Calculated properties

## alpha-cristobalite SiO2
evGW0@r2SCAN results
computed Eg: 9.24 eV
experiment: SiO2 (amorphous, fused silica): band gap = 8.9 eV

## ordered PdSi2.5Ge0.5P2 in P1
HSE results
computed Eg: 0.36 eV